Simulation summary

binary-encounter-Bethe (BEB) theory on Hartree-Fock orbitals with an ωB97M-V threshold gives gaseous HfCl3(NHMe) (name: trichloro(methylamido)hafnium) (remark: not checked against measurements; Hartree-Fock's electronic state may differ from DFT's) a total electron ionization cross section at 10 eV of 0.0404 Å², a total electron ionization cross section at 12 eV of 0.304 Å², a total electron ionization cross section at 15 eV of 1.85 Å², a total electron ionization cross section at 20 eV of 6.07 Å², a total electron ionization cross section at 30 eV of 11.8 Å² and a total electron ionization cross section at 50 eV of 16.4 Å².

binary-encounter-Bethe (BEB) theory on Hartree-Fock orbitals with an ωB97M-V threshold gives gaseous TeBr(NH2) (name: amidobromotellurium) (remark: not checked against measurements) a total electron ionization cross section at 10 eV of 0.452 Å², a total electron ionization cross section at 12 eV of 1.21 Å², a total electron ionization cross section at 15 eV of 3.10 Å², a total electron ionization cross section at 20 eV of 5.83 Å², a total electron ionization cross section at 30 eV of 9.13 Å² and a total electron ionization cross section at 50 eV of 11.3 Å².

binary-encounter-Bethe (BEB) theory on Hartree-Fock orbitals with an ωB97M-V threshold predicts that gaseous 1,3-C4H6 (name: 1,3-butadiene) (remark: not checked against measurements) has a total electron ionization cross section at 10 eV of 0.190 Å², a total electron ionization cross section at 12 eV of 0.567 Å², a total electron ionization cross section at 15 eV of 1.43 Å², a total electron ionization cross section at 20 eV of 3.35 Å², a total electron ionization cross section at 30 eV of 6.36 Å² and a total electron ionization cross section at 50 eV of 8.91 Å².

binary-encounter-Bethe (BEB) theory on Hartree-Fock orbitals with an ωB97M-V threshold predicts that gaseous As(OH) (name: hydroxoarsenic) (remark: not checked against measurements) has a total electron ionization cross section at 10 eV of 0.235 Å², a total electron ionization cross section at 12 eV of 0.681 Å², a total electron ionization cross section at 15 eV of 1.36 Å², a total electron ionization cross section at 20 eV of 2.55 Å², a total electron ionization cross section at 30 eV of 4.18 Å² and a total electron ionization cross section at 50 eV of 5.37 Å².

binary-encounter-Bethe (BEB) theory on Hartree-Fock orbitals with an ωB97M-V threshold predicts that gaseous Cu(acac)(C2H4) (name: (acetylacetonato)(ethylene)copper) (remark: not checked against measurements; Hartree-Fock's electronic state may differ from DFT's) has a total electron ionization cross section at 10 eV of 0.380 Å², a total electron ionization cross section at 12 eV of 0.909 Å², a total electron ionization cross section at 15 eV of 2.14 Å², a total electron ionization cross section at 20 eV of 5.67 Å², a total electron ionization cross section at 30 eV of 11.8 Å² and a total electron ionization cross section at 50 eV of 18.0 Å².

binary-encounter-Bethe (BEB) theory on Hartree-Fock orbitals with an ωB97M-V threshold gives gaseous SH(NEt2) (name: (diethylamido)hydridosulfur) (remark: not checked against measurements) a total electron ionization cross section at 10 eV of 0.240 Å², a total electron ionization cross section at 12 eV of 0.862 Å², a total electron ionization cross section at 15 eV of 2.31 Å², a total electron ionization cross section at 20 eV of 5.88 Å², a total electron ionization cross section at 30 eV of 11.2 Å² and a total electron ionization cross section at 50 eV of 15.7 Å².

binary-encounter-Bethe (BEB) theory on Hartree-Fock orbitals with an ωB97M-V threshold predicts that gaseous SiHBr (name: bromosilylene) (remark: not checked against measurements) has a total electron ionization cross section at 10 eV of 0.159 Å², a total electron ionization cross section at 12 eV of 0.687 Å², a total electron ionization cross section at 15 eV of 2.17 Å², a total electron ionization cross section at 20 eV of 4.29 Å², a total electron ionization cross section at 30 eV of 6.74 Å² and a total electron ionization cross section at 50 eV of 8.14 Å².

binary-encounter-Bethe (BEB) theory on Hartree-Fock orbitals with an ωB97M-V threshold gives gaseous IBr (name: iodine monobromide) (remark: not checked against measurements) a total electron ionization cross section at 10 eV of 0.112 Å², a total electron ionization cross section at 12 eV of 0.936 Å², a total electron ionization cross section at 15 eV of 2.53 Å², a total electron ionization cross section at 20 eV of 5.02 Å², a total electron ionization cross section at 30 eV of 7.70 Å² and a total electron ionization cross section at 50 eV of 9.30 Å².

binary-encounter-Bethe (BEB) theory on Hartree-Fock orbitals with an ωB97M-V threshold gives gaseous ScHEt2 (name: diethylhydridoscandium) (remark: not checked against measurements; Hartree-Fock's electronic state may differ from DFT's) a total electron ionization cross section at 10 eV of 0.389 Å², a total electron ionization cross section at 12 eV of 1.36 Å², a total electron ionization cross section at 15 eV of 3.05 Å², a total electron ionization cross section at 20 eV of 6.51 Å², a total electron ionization cross section at 30 eV of 11.3 Å² and a total electron ionization cross section at 50 eV of 15.0 Å².

binary-encounter-Bethe (BEB) theory on Hartree-Fock orbitals with an ωB97M-V threshold predicts that gaseous RuCpH(CO)2 (name: dicarbonyl(cyclopentadienyl)hydridoruthenium) (remark: not checked against measurements; Hartree-Fock's electronic state may differ from DFT's) has a total electron ionization cross section at 10 eV of 0.338 Å², a total electron ionization cross section at 12 eV of 1.10 Å², a total electron ionization cross section at 15 eV of 2.77 Å², a total electron ionization cross section at 20 eV of 6.44 Å², a total electron ionization cross section at 30 eV of 12.8 Å² and a total electron ionization cross section at 50 eV of 18.6 Å².

binary-encounter-Bethe (BEB) theory on Hartree-Fock orbitals with an ωB97M-V threshold gives gaseous nBuNH2 (name: butylamine) (remark: not checked against measurements) a total electron ionization cross section at 10 eV of 0.0890 Å², a total electron ionization cross section at 12 eV of 0.351 Å², a total electron ionization cross section at 15 eV of 1.30 Å², a total electron ionization cross section at 20 eV of 4.08 Å², a total electron ionization cross section at 30 eV of 8.45 Å² and a total electron ionization cross section at 50 eV of 12.3 Å².

binary-encounter-Bethe (BEB) theory on Hartree-Fock orbitals with an ωB97M-V threshold gives gaseous InMe2(StBu) (name: (tert-butanethiolato)dimethylindium) (remark: not checked against measurements) a total electron ionization cross section at 10 eV of 0.477 Å², a total electron ionization cross section at 12 eV of 1.62 Å², a total electron ionization cross section at 15 eV of 3.88 Å², a total electron ionization cross section at 20 eV of 9.37 Å², a total electron ionization cross section at 30 eV of 16.9 Å² and a total electron ionization cross section at 50 eV of 23.2 Å².